ordered Mg₀.₅Zn₀.₅O (P3m1) by DFT (PBEsol) (remark: doubtful: it includes the strain energy of another functional's geometry) -> energy relative to the Cmmm phase (form 1) -28.92 meV per atom